Simulation summary

At the DFT-LDA level, a (101)-oriented Sc₃Ir₂Sn surface [P4/mmm] (film thickness 9.0 Å) (remark: doubtful: it includes the strain energy of another functional's geometry) shows a specific surface energy of 1.85 J m⁻².
At the DFT (PBEsol) level, a (101)-oriented Ti₃Co₅Al₂ surface [P4/mmm] (film thickness 11.4 Å) shows a specific surface energy of 2.83 J m⁻².